Simulation summary

Task: estimate the HSE result for Tc at the Ti position in rutile titanium dioxide (N↑ − N↓ equivalent to 2 μB at q = -1 and 3 μB at q = -2) (remark: depends on the cell's size; the host also self-traps holes; such energies were too low in their lab check).
Answer: vertical luminescence energy for valence-band hole capture, initial defect charge -2 2.16 eV

Q: What does a mean-field microkinetic model on optB88-vdW//rev-vdW-DF2 (worse than guessing on published processes) give for thermal ALD of ScSi on Sc/Si-terminated ScSi(010) (axes c < a < b) from ScI3, then SiH2I2 (doses: 10 Pa for 2 s then 100 Pa for 10 s, with 5 s purges) (remark: this model missed its lab check; the model has no silicide that is richer in Si; no growth of ScSi, with solid ScI3 favoured; that may be false, as this functional puts deposition too far uphill)?
A: The net Sc growth per cycle at 100 °C is 0.00 atoms/nm².

Q: What does rev-vdW-DF2 give for CH3CO* → CH3C* + O* on Al/Cu-terminated η2-CuAl(001) (axes b < c < a) (remark: not checked against measurements)?
A: The reaction energy for separately adsorbed reactants and products is -0.41 eV.

Task: estimate the TASK result for a near-interface Ga vacancy, SiO2 on the polar faces of GaN (0.6 Å into GaN from interface 1, Ga-face GaN (0001) / SiO2, mixed 3 N, 1 O coordination) (remark: one site in one model; includes a wider rearrangement of the stack; not converged with the cell's size; the same calculation in HSE06 missed its lab check).
Answer: thermodynamic charge-state transition energy (+3/+1) from the valence band top of GaN 0.36 eV

Task: estimate the HSE06 on r²SCAN geometries result for a Ga atom (bonded to 4 O; 2.90 Å from the defect) at interstitial H (charge -1; as a hydroxyl; nearest metals In at 2.6 Å, In at 2.6 Å, Ga at 2.8 Å, Ga at 2.9 Å and In at 2.9 Å) in a-In-Ga-O (cation ratio In:Ga = 2:1) (remark: such values missed their lab check; a learned potential made the glass; it may ionize in a larger cell; metals trap two of the electrons, and in HSE06 such forms are almost never as stable as charge +1; includes a lasting rearrangement of the glass).
Answer: nuclear quadrupole coupling constant C_Q of ⁷¹Ga 27.0 MHz

Q: What does harmonic transition-state theory on rev-vdW-DF2 give for the reaction Co(CH3CH(CH3)NC(CH2)NCH(CH3)CH3)(iPr-amd)* → Co(iPr-amd)* + CH3CH(CH3)NC(CH2)NCH(CH3)CH3* on Co/Si-terminated CoSi2(110) (iPr-amd: N,N'-diisopropylacetamidinate) (remark: this method missed its lab check on barriers; no saddle was found on the path)?
A: The log10 of the forward rate constant in s⁻¹ at 200 °C is 11.0, the log10 of the forward rate constant in s⁻¹ at 300 °C is 11.4, the log10 of the forward rate constant in s⁻¹ at 400 °C is 11.6 and the log10 of the reverse rate constant in s⁻¹ at 300 °C, per site at unit coverages is -12.0.

Task: estimate the r²SCAN-D4//ωB97X-D3(BJ) result for the gas-phase abstraction Ru(MeCp)2 + NH2 → Ru(cyclo[C(CH2)CHCHCHCH])(MeCp) + NH3 (remark: the same calculation in ωB97M-V missed its lab check on transition metals' reaction enthalpies).
Answer: enthalpy change of the reaction at 298 K -65.5 kJ mol⁻¹

Task: estimate the optB88-vdW on rev-vdW-DF2 geometries result for an ordered monolayer of the thiol C6H5F9S (R-SH → RS* + ½ H2, R = 1H,1H,2H,2H-perfluorohexyl) on (111) face of bare platinum (grafting density 2.5 molecules/nm², 1 per simulation cell) (remark: not checked against measurements).
Answer: ΔE_rxn per molecule (vs uncoated surface + gas, negative if favourable) -2.31 eV

Q: What does rev-vdW-DF2 give for an ordered monolayer of the thiol C6H6S (R-SH → RS* + ½ H2, R = phenyl) on (110) face of bare tungsten (grafting density 4.04 molecules/nm², 2 per simulation cell) (remark: not checked against measurements; a ring has leant over, and binds through its carbons)?
A: The ΔE_rxn per molecule (vs uncoated surface + gas, negative if favourable) is -2.78 eV and the monolayer formation energy per unit area from the uncoated surface and the gas (negative if favourable) is -11.2 eV/nm².

Task: estimate the r²SCAN molecular dynamics result for the recoil ejection of Si(NH2) from the surface of amorphous Si3N4 with NH2 and NH (rearranged configuration) (15.18 eV recoil of Si(NH2) as a whole along the outward surface normal, 3 Si-N bonds to the surface, Si 2.25 Å below the highest atom, 1.16 nm² cell, 0 K, single trajectory, departing fragment = kicked atoms plus any ligands still attached, minus any atoms that broke away) (remark: a learned potential made the glass).
Answer: sum of the atomic-sphere magnetic moments of the departing fragment at 6.63 fs 0.00 μB, sum of the atomic-sphere magnetic moments of the departing fragment at 14.79 fs 0.00 μB, sum of the atomic-sphere magnetic moments of the departing fragment at 24.56 fs 0.23 μB, sum of the atomic-sphere magnetic moments of the departing fragment at 43.01 fs 0.45 μB, sum of the atomic-sphere magnetic moments of the departing fragment at 70.24 fs 0.38 μB and sum of the atomic-sphere magnetic moments of the departing fragment at 97.23 fs 0.36 μB

Q: What does transition-state theory on r²SCAN+rVV10 give for the reaction Sb(CH3)3(g) → Sb(CH3)2* + CH3* (dissociative adsorption; Sb(CH3)2 goes to the P atom and CH3 to the Ga atom) at two bonded surface atoms (bare Ga and bare P) on bare (110) face of GaP (1.25 nm² supercell) (remark: this method missed its lab check on barriers; a higher saddle may lie on the way)?
A: The lg(r/s⁻¹) per vacant site for reaction from the gas phase at 400 °C and 1 Torr is -3.6, the lg(r/s⁻¹) per vacant site for reaction from the gas phase at 550 °C and 1 Torr is -2.7, the lg(r/s⁻¹) per vacant site for reaction from the gas phase at 700 °C and 1 Torr is -2.1, the base-10 logarithm of the forward reaction rate constant (s⁻¹) from the adsorbed complex at 400 °C is -0.9, the base-10 logarithm of the forward reaction rate constant (s⁻¹) from the adsorbed complex at 550 °C is 1.5 and the base-10 logarithm of the forward reaction rate constant (s⁻¹) from the adsorbed complex at 700 °C is 3.2.

Q: What does r²SCAN ΔSCF give for an In atom (with a share of the trapped electrons; neighbours O at 2.18, 2.22, 2.24 and 2.45 Å; nearest metal Ga at 2.68 Å; 1.72 Å from the defect) at an O vacancy holding one H (charge -1; as H on metal; the missing O was bonded to 1 In and 2 Ga; nearest metals Ga at 1.6 Å, In at 1.7 Å, Ga at 2.1 Å, In at 3.5 Å and In at 3.6 Å) in amorphous In-Ga-Zn oxide (In:Ga:Zn = 4:1:1) (remark: not checked against measurements; a learned potential made the glass; it may ionize in a larger cell; metals trap two of the electrons, and in HSE06 such forms are almost never as stable as charge +1; without the cell's charged background, about 0.2 eV higher per unit of positive charge)?
A: The XPS chemical shift ΔEb of the In 3d level relative to its mean in the defect-free film is -0.33 eV.

Q: What does r²SCAN give for a Zn atom (with a share of the trapped electrons; neighbours O at 1.95, 1.97 and 2.07 Å; nearest metal Zn at 2.48 Å; 1.73 Å from the defect) at an O vacancy (charge 0; the missing O was bonded to 4 Zn; nearest metals Zn at 1.4 Å, Zn at 1.4 Å, Zn at 1.7 Å, Zn at 3.1 Å and Zn at 3.4 Å) in amorphous Ga-Zn oxide (Ga:Zn = 1:2) (remark: not checked against measurements; a learned potential made the glass; with the core hole its sign may differ)?
A: The ΔEB(Zn 1s, initial state) with respect to the pristine-film Zn average is 0.70 eV and the initial-state chemical shift of the Zn 1s XPS binding energy from the same atom's defect-free value is 0.80 eV.

Task: estimate the RPBE on rescaled rev-vdW-DF2 geometries result for inward diffusion of S at the Si-terminated NiSi2(111) surface (2.0 S atoms/nm², from its most stable site up to 2.58 Å deep to that 2.58 to 5.16 Å deep) (remark: not checked against measurements; a host atom moved far off its site; metastable, as a structure with a displaced host atom lies lower; a whole plane shifted sideways, so it may depend on the slab's size; not the effective barrier, as the route passes a lower minimum that would trap the atom).
Answer: energy of the saddle point relative to the starting site, without zero-point energy 0.87 eV

Q: What does HSE06 on r²SCAN geometries give for a Ga atom (bonded to 4 O; 3.45 Å from the defect) at an O vacancy holding two H (charge +2; as one H on metal and a hydroxyl; the missing O was bonded to 3 Ga; nearest metals Ga at 1.8 Å, Ga at 1.8 Å, Ga at 2.5 Å, Ga at 3.3 Å and Ga at 3.4 Å) in a-Ga-Zn-O (cation ratio Ga:Zn = 5:1) (remark: such values missed their lab check; a learned potential made the glass)?
A: The nuclear quadrupole coupling constant C_Q of ⁷¹Ga is -12.9 MHz.

Task: estimate the r²SCAN molecular dynamics result for one impact of a neutral 25 eV Ar atom on bare Ru(0001) slab (normal impact, in-plane distance from the aim point 0.77 Å for outermost-layer Ru and 1.30 Å for Ru at depth 2.0 Å, sample at 0 K, depths referenced to the topmost host atom, negative outward) (remark: one trajectory, not a mean).
Answer: depth z of the projectile 1.2 fs into the simulation -4.02 angstrom, depth z of the projectile 7.1 fs into the simulation -3.37 angstrom, depth z of the projectile 13 fs into the simulation -2.72 angstrom, depth z of the projectile 19 fs into the simulation -2.07 angstrom, depth z of the projectile 25.5 fs into the simulation -1.43 angstrom and depth z of the projectile 28.6 fs into the simulation -1.22 angstrom

Q: What does HSE06-D3(BJ) on r²SCAN+rVV10 geometries give for SnSSe (S-Sn-Se upward) on ZrSe2, AbC BaC stacked heterobilayer (site letters run upward, cations lowercase and anions uppercase, layers constrained to equal in-plane lattice constants) (remark: not checked against measurements)?
A: The potential step (top vacuum minus bottom vacuum) is 235.9 mV.

Task: estimate the DD-r²SCAN result for a pair made of Y at the Hf position and H at an interstitial site in hafnium oxide (HfO2) (space group No. 29) (lowest-energy structure taken separately for each charge) (remark: not checked against measurements).
Answer: transition level ε(0/−2) measured from the VBM 4.49 eV, pressure coefficient of the (0/-2) transition level relative to the valence band maximum 7 meV/GPa and rate of change with pressure of EC − ET for the (0/-2) level 5 meV/GPa

Task: estimate the r²SCAN ΔSCF result for a random atom in a-InGaZnO4 obtained at a quenching rate of 3 K ps⁻¹ (defects: none) (remark: not checked against measurements; a learned potential made the glass).
Answer: XPS binding-energy shift of Zn 2p from the zinc average in the defect-free film (highest value among 16 sites) 0.38 eV, Zn 2p ΔBE spread (1σ over 16 sites) 0.30 eV and site-averaged Zn 2p CLS in 4-fold oxygen coordination (12 sites, site BE minus mean Zn BE in the defect-free film) 0.08 eV

Q: What does ωB97M-V/SMD//B3LYP-D4 give for aqueous-phase Si-N cleavage by HF + H3PO4 in Si(NHSiH3)2(NH2)-NH2 (SiN cluster model) (extra explicit H2O: 3, etchant: 1 mol/L, preassociated, mechanism: associative) (remark: this method missed its lab check; ωB97M-V's Si-N barriers are far below those from measured etch rates)?
A: The gas-phase electronic energy term in the Gibbs free energy barrier ΔG‡ at 25 °C is -17.1 kJ mol⁻¹, the implicit-solvent correction to the activation free energy at 25 °C is 74.9 kJ mol⁻¹, the zero-point energy contribution to the Gibbs free energy of activation at 25 °C is -15.5 kJ mol⁻¹, the ΔH‡_thermal (25 °C, excl. ZPE) is 4.7 kJ mol⁻¹ and the -TΔS term in the Gibbs free energy barrier at 25 °C is -9.6 kJ mol⁻¹.

Q: What does r²SCAN give for a pair made of F at the O position and Hf at the Y position in cubic yttrium oxide (space group No. 206) (charge 0, on the Y site with 6 O at 2.25 to 2.33 Å, atom: Hf with 5 O at 2.07 to 2.23 Å, part of the defect)?
A: The ground-state q_Bader(Hf) is 1.66 e.

Q: What does r²SCAN give for Li at the Al position in wurtzite aluminum nitride (N↑ − N↓ equivalent to 1 μB at q = -1 and 0 μB at q = -2) (remark: such energies were too low in their lab check)?
A: The vertical emission energy for recombination of a conduction band electron with the defect in charge state -1 is 2.84 eV, the vertical defect-to-conduction-band transition energy, initial charge -2 is 4.07 eV, the vertical luminescence energy for valence-band hole capture, initial defect charge -2 is 0.83 eV and the vertical valence-band-to-defect transition energy, initial charge -1 is 2.07 eV.

Task: estimate the RPBE on rescaled r²SCAN geometries result for C trapped at a vacancy of Ti in RuTi (space group Pm-3m) (C next to 4 Ru and 1 Ti, including the vacancy's formation, C taken from diamond, removed Ti referred to the pure element) (remark: not checked against measurements).
Answer: solution energy E_sol excluding zero-point energy 4.46 eV

Task: estimate the RPBE result for diffusion of the pair of substitutional P and a vacancy on Si sites along the (112)[1-10] symmetric tilt grain boundary in C11b MoSi2 (remark: not checked against measurements).
Answer: energy change on moving the defect from bulk MoSi2 to the boundary (negative if energetically favourable) -1.83 eV

Q: What does RPBE give for P trapped at a vacancy in nickel (Ni) (space group No. 225) (ferromagnetic phase, 12 Ni in the first coordination shell of P)?
A: The minimum P-Ni distance is 2.49 angstrom and the distance from P to the nearest ideal Ni lattice site (vacant) is 0.00 angstrom.

Q: What does r²SCAN+rVV10 give for an O vacancy near the interface between amorphous Al2O3 and monolayer WSe2, Al2O3 on top (1.7 Å into the amorphous Al2O3 from interface 1, total charge +2, reaction: H in the O vacancy + H on a nearby anion → the vacancy + H2) (remark: one path at one site in one model; may include a change elsewhere in the stack; a higher saddle may be missing; an end point may not be fully relaxed; more than one step, with one saddle converged; the reactants have a lower arrangement; not checked against measurements)?
A: The activation energy of the forward reaction is 1.18 eV.

Q: What does PW6B95-D3(BJ)//ωB97X-D3(BJ) give for the gas-phase oxygen transfer Ir(hfac)(CO)2 + N2O → IrO(hfac)(CO)2 + N2 (hfac: hexafluoroacetylacetonate) (remark: the same calculation in ωB97M-V missed its lab check on activation energies; a far lower saddle may exist)?
A: The ΔHTS (298 K, singlet, step 2 of 2, vs. separated reactants) is 186.1 kJ mol⁻¹.

Q: What does LC-ωPBE-D3(BJ)/SMD//B3LYP-D4 give for the attack of aqueous F⁻ that breaks the Si–Si bond of the SiGe cluster model SiF3-Si(SiH3)(GeH3)2 (associative pathway, 3 additional explicit waters, etchant concentration 1 mol/L) (remark: this method missed its lab check; the change with temperature is unreliable)?
A: The log10 of the reaction rate per bond in 1/s from the Eyring equation at 80 °C with 1 M etchant is 2.4.

Q: What does PBEsol on r²SCAN+rVV10 geometries give for an unsupported 6-cation-layer (001) slab cleaved from ferroelectric o-HfO2 (Pca21) (polar axis [001], (1×2) surface cell of 52 Å² with 2 × (OH⁻ adsorbed on the P+ surface, H⁺ on the P− surface) and 1 Be_Hf + 1 V_O, dopants at the slab center) (remark: not checked against measurements; includes a rearrangement of a face)?
A: The solution energy per Be, taking up wurtzite BeO and giving off monoclinic HfO2 is 1.228 eV per Be.

Task: estimate the HSE06 (partly with r²SCAN force constants) + T-matrix and Boltzmann transport result for a substitutional W atom in cubic diamond (carbon) (1×10²⁰ cm⁻³ defects in the +2 charge state, W displaced from the lattice site on relaxation, without phonon–carrier scattering) (remark: the same calculation in r2SCAN missed its lab check on dopants that give free carriers; from a small supercell, whose images affect the defect strongly).
Answer: κL reduction at 300 K 87 % and additional thermal resistivity at 300 K 2.5 m K/kW

Q: What does r²SCAN (VASP) give for O on Se's site at the I2 stacking fault on (0001) in CdSe (space group P63mc) (charge 0)?
A: The Q_Bader(O), site nearest the fault plane is -1.2 e, the d_min(O–Cd) at the site closest to the fault plane is 2.270 angstrom, the off-center displacement of O at the site closest to the fault plane is 0.00 angstrom, the oxygen Bader net charge away from the fault (bulk-like site) is -1.2 e, the d_min(O–Cd) far from the fault is 2.272 angstrom and the off-site shift Δr(O) at a site remote from the fault is 0.00 angstrom.

Task: estimate the PBEsol on r²SCAN geometries result for Co interstitial in a-Y2Si2O7 (defect charge 0, ensemble average over cells) (remark: not checked against measurements; a learned potential made the glass).
Answer: Em (10 Å, from lowest-energy site) 1.59 eV